DFT results

## KBaFe4As4 [No. 12], (100) plane strained biaxially by +0.75%
MACE-MPA-0 (machine-learned potential) results
ΔE vs. the undeformed cell: 0.626 meV/atom
average of the two in-plane principal stresses (tension taken as positive): 0.678 GPa

## Pt5HgP [No. 123], (001) plane strained biaxially by +3.6%
SevenNet-l3i5 (machine-learned potential) results
ΔE vs. the undeformed cell: 30.30 meV/atom
average of the two in-plane principal stresses (tension taken as positive): 7.710 GPa

## HfTaC2 [No. 10], +1.2% [100] uniaxial strain
SevenNet-0 (machine-learned potential) results
ΔE vs. the undeformed cell: 1.624 meV/atom
axial stress under uniaxial loading (tensile positive): 3.677 GPa

## cubic perovskite PbSnO3, -1% [001] uniaxial strain
DFT-PBEsol results
ΔE vs. the undeformed cell: 1.162 meV/atom
axial stress under uniaxial loading (tensile positive): -2.552 GPa

## akimotoite (MgSiO3) [No. 148], +2% [0001] uniaxial strain
r2SCAN+rVV10 results
ΔE vs. the undeformed cell: 3.825 meV/atom
axial stress under uniaxial loading (tensile positive): 6.973 GPa

## InI, free-standing 2D crystal, uniaxially strained in-plane by -0.5%, normal to a shortest lattice vector
DFT-PBE results
ΔE vs. the undeformed cell: 0.076 meV/atom
σ2D (uniaxial, tensile positive): -0.039 N/m

## zinc-blende AlN, -0.75% [111] uniaxial strain
MEAM (force field) results
ΔE vs. the undeformed cell: 0.473 meV/atom
axial stress under uniaxial loading (tensile positive): -1.937 GPa

## anti-CdCl2-type Cs2O, under biaxial strain of -3.6% in the (0001) plane, other dimensions fixed
MACE-MPA-0 (machine-learned potential) results
ΔE vs. the undeformed cell: 10.67 meV/atom
average of the two in-plane principal stresses (tension taken as positive): -1.329 GPa

## ordered Mo0.5W0.5S2 [No. 187], (0001) plane strained biaxially by -2%
optB88-vdW results
ΔE vs. the undeformed cell: 13.33 meV/atom
average of the two in-plane principal stresses (tension taken as positive): -5.967 GPa

## ordered Mg0.5Zn0.5O [No. 166], -1.5% [11-20] uniaxial strain
DFT (r2SCAN) results
ΔE vs. the undeformed cell: 1.835 meV/atom
axial stress under uniaxial loading (tensile positive): -4.174 GPa

## Au2WS4 [No. 111], -1.5% [110] uniaxial strain
PBE+D3(BJ) results
ΔE vs. the undeformed cell: 0.788 meV/atom
axial stress under uniaxial loading (tensile positive): -0.666 GPa

## ordered Si0.5Ge0.5 [No. 44], under biaxial strain of -1.5% in the (001) plane, other dimensions fixed
GFN1-xTB (tight binding) results
ΔE vs. the undeformed cell: 6.052 meV/atom
average of the two in-plane principal stresses (tension taken as positive): -2.772 GPa

## InSb-IV [Cmcm], +1.6% uniaxial strain along [001], other dimensions held
MACE-MPA-0 (machine-learned potential) results
remark: doubtful: it relaxed to a cell whose proportions differ from the given one's by over 8%
ΔE vs. the undeformed cell: 0.700 meV/atom
axial stress under uniaxial loading (tensile positive): 0.458 GPa

## TaPtS3Se, free-standing 2D crystal, strained -2% along both in-plane axes
MACE-MPA-0 (machine-learned potential) results
ΔE vs. the undeformed cell: 10.09 meV/atom
average in-plane stress (tensile positive): -2.413 N/m

## HfGeO4 [No. 65], +0.75% [010] uniaxial strain
DFT-PBE results
ΔE vs. the undeformed cell: 0.776 meV/atom
axial stress under uniaxial loading (tensile positive): 3.329 GPa

## SnGeSi [Imm2], -0.8% biaxial strain in the (100) plane
GFN1-xTB (tight binding) results
ΔE vs. the undeformed cell: 1.175 meV/atom
average of the two in-plane principal stresses (tension taken as positive): -0.857 GPa

## ordered Sn0.5Ge0.25Si0.25 [No. 115], -1% [110] uniaxial strain
DFT (r2SCAN) results
ΔE vs. the undeformed cell: 0.672 meV/atom
axial stress under uniaxial loading (tensile positive): -0.728 GPa

## MgScS2I [No. 119], (001) plane strained biaxially by +0.75%
DFT (r2SCAN) results
ΔE vs. the undeformed cell: 0.461 meV/atom
average of the two in-plane principal stresses (tension taken as positive): 0.399 GPa

## Na2TaBiO6 [No. 123], -1% [100] uniaxial strain
MACE-MPA-0 (machine-learned potential) results
ΔE vs. the undeformed cell: 1.312 meV/atom
axial stress under uniaxial loading (tensile positive): -3.142 GPa

## YIn2Ga9N12 [P1], +1.5% biaxial strain in the (010) plane
DFT-PBE results
ΔE vs. the undeformed cell: 4.972 meV/atom
average of the two in-plane principal stresses (tension taken as positive): 4.047 GPa

## MoSTe [No. 160], under biaxial strain of +3% in the (0001) plane, other dimensions fixed
DFT (LDA) results
ΔE vs. the undeformed cell: 25.80 meV/atom
average of the two in-plane principal stresses (tension taken as positive): 6.338 GPa

## YSc2InN4 [No. 166], -2.4% [0001] uniaxial strain
PET-MAD-S 1.6+D3(BJ) (machine-learned potential) results
ΔE vs. the undeformed cell: 7.448 meV/atom
axial stress under uniaxial loading (tensile positive): -8.122 GPa

## In2AlPSb2 [Cm], +1.6% biaxial strain in the (001) plane
PET-OMAD-S (machine-learned potential) results
ΔE vs. the undeformed cell: 3.470 meV/atom
average of the two in-plane principal stresses (tension taken as positive): 1.189 GPa

## W2Ta3 [No. 69], under uniaxial strain of -3% in the [100] direction, other dimensions fixed
EAM (force field) results
ΔE vs. the undeformed cell: 16.29 meV/atom
axial stress under uniaxial loading (tensile positive): -10.38 GPa